When cubic PdCdTl2F6 (Fm-3m) is calculated with r²SCAN, the D_calc is 7.42 g/cm³ and the atomization energy per atom is 3.41 eV/atom.
When rhombohedral WYN3 (R3c) is calculated with r²SCAN, the D_calc is 8.55 g/cm³ and the atomization energy per atom is 6.47 eV/atom.